Computed values

compound	space group	theory	distance to the next valence band [eV]
Ba3Y2O5F2	I4/mmm	DFT (r2SCAN)	0.00
tetragonal Ag2Sr2TeSeF2	P4mm	DFT (r2SCAN)	0.00
tetragonal SnF2	P4_2/mnm	DFT (r2SCAN)	1.39
monoclinic SnBa2AsP	P2_1/m	r2SCAN+rVV10	0.18
cubic K3SeF	Pm-3m	r2SCAN+rVV10	0.00
Li3Ga(BO3)2	P-1	DFT (r2SCAN)	0.07
monoclinic LaSeO3F	P2_1/c	DFT (r2SCAN)	0.00
monoclinic YPr2Rb3Se6	C2/m	r2SCAN+rVV10	0.00
monoclinic C8H19AlCl2N2	P2_1	r2SCAN+rVV10	0.00
monoclinic PtAgF5	C2/c	DFT (r2SCAN)	0.00
monoclinic Sr4SbAsBr2	P2/m	r2SCAN+rVV10	0.10
C12H10B2N2O2	P21/c	r2SCAN+rVV10	0.00
rhombohedral Mg3K2CsH9	R-3m	DFT (r2SCAN)	0.39
Rb2LiIrF6	Fm-3m	DFT (r2SCAN)	0.00
monoclinic C7H6O4S	P2_1/c	r2SCAN+rVV10	0.00
orthorhombic AcIBr2	Cmcm	r2SCAN+rVV10	0.13
monoclinic V3GaO9	C2/c	DFT (r2SCAN)	0.04
monoclinic W2DyLiO8	P2/c	DFT (r2SCAN)	0.00
apatite-type NaSr3YP3O12F	P-3	DFT (r2SCAN)	0.00
triclinic MgCaP2O7	P-1	DFT (r2SCAN)	0.20
trigonal V2InK3O8	P-3m1	DFT (r2SCAN)	0.00
Ca2GaTaO6	C2/m	DFT (r2SCAN)	0.14
monoclinic Rb2HAsO4·6H2O	Cc	DFT (r2SCAN)	0.00
tetragonal Sr4PSe2Cl	I4/mmm	r2SCAN+rVV10	0.00
monoclinic SrCsAsSe4	P2_1/m	r2SCAN+rVV10	0.00
monoclinic ZrKCsS3	C2/c	r2SCAN+rVV10	0.06
K2Mg3Cl8	C2/m	r2SCAN+rVV10	0.01
tetragonal RhZnCuF6	P4_2nm	DFT (r2SCAN)	0.00
monoclinic Zn3AsICl2	Pm	r2SCAN+rVV10	0.74
monoclinic GaInLa2O6	P2_1/c	DFT (r2SCAN)	0.00
trigonal GaInCu2O4	P-3m1	DFT (r2SCAN)	0.00
orthorhombic Zn2MgS3	Cmc2_1	DFT (r2SCAN)	0.00